Computed values

Calculations on neutral V_{Ba} (site 2 of 2) in 6H-LiBa3Ru2O9 (30 atoms per supercell, pure elements as reference) with DFT (PBE) (remark: not the ground state; doubtful) yield a defect formation energy of 6.73 eV.
With DFT-LDA, we obtain for a neutral Hg vacancy (next to 1 S and 3 Te) in Hg2STe (P63mc) (32-atom cell, from the pure elements) (remark: doubtful: it includes the strain energy of another functional's geometry) a defect formation energy of 1.52 eV.
With PET-OMat-S+D3(BJ) (machine-learned potential), we obtain for neutral Te_{S} in Cd3SSeTe (P3m1) (-1.5% biaxial epitaxial strain on (0001) (ordered-phase indexing), 24-atom simulation cell, elemental phases as reference) a defect formation energy of 0.72 eV.
With vdW-DF2, we obtain for neutral V_{Nb} in sulvanite Cu3NbS4 (P-43m) (32 atoms per supercell, pure elements as reference) a defect formation energy of 5.63 eV.
With MACE-MPA-0 (machine-learned potential), we obtain for neutral Co_{i} in Co3NiSi8 (I4/mmm) (24 atoms per supercell, pure elements as reference) a defect formation energy of 0.22 eV.
Calculations on neutral V_{Ge} in GeSi2N4 (P21/m) (28 atoms per supercell, pure elements as reference) with vdW-DF-cx (remark: doubtful: it includes the strain energy of another functional's geometry) yield a defect formation energy of 8.77 eV.
Calculations on neutral Cs_{i} in Cs2PbO3 (Cmcm) (36 atoms per supercell, pure elements as reference) with DFT (PBEsol) (remark: doubtful) yield a defect formation energy of 1.17 eV.
Calculations on neutral V_{Co} in Heusler Co2FeSi (32 atoms per supercell, pure elements as reference) with DFT (PBEsol) yield a defect formation energy of 0.74 eV.